Calculated properties

According to GAM, Ca4BiTe2Br [I4/mmm] has an average volume per atom of 34 Å³ per atom.
At the DFT-HSE06 level, HgInPSe [R3m] shows an average volume per atom of 27 Å³ per atom.
At the DFT-PBEsol level, fergusonite lutetium niobate [C2/c] shows an average volume per atom of 12 Å³ per atom.
At the GFN1-xTB (tight binding) level, Ga2PAs [P3m1] (ε_biax = +1% in the (0001) plane) shows an average volume per atom of 24 Å³ per atom.